Calculated properties

DFT (LDA) run on CoAu2In in Pmmm, No. 47 finished: net magnetic moment = 0.04 μB/atom
MACE-MPA-0 (machine-learned potential) run on Nb2CoAl3 in R-3m, No. 166 finished: formation energy = -0.46 eV/atom
DFT-PBEsol run on FeCo8 in I4/mmm, No. 139, uniaxial strain ∥ [100]: +0.8% finished: calculated band gap = 0.00 eV
DFT-PBEsol run on Hf4NiPd7Sn4 in P-43m, No. 215 finished: formation energy = -0.70 eV/atom
DFT-PBEsol run on MnFe5PtCo in Amm2, at 2.5 GPa finished: longest distance from Mn to its first shell of neighbours = 3.006 Å, change in volume = -1.260 %
rVV10 run on C6H5IN2 in P-1, No. 2 finished: lowest optical phonon at the zone centre (negative if imaginary) = 29.97 cm⁻¹
r2SCANh run on Ag2SnSiTe4 in P1, +1.5% uniaxial strain along [010] finished: calculated band gap = 0.55 eV
DFT-PBEsol run on Al4GaN5 in I-4m2, No. 119 finished: lowest optical phonon at the zone centre (negative if imaginary) = 161.3 cm⁻¹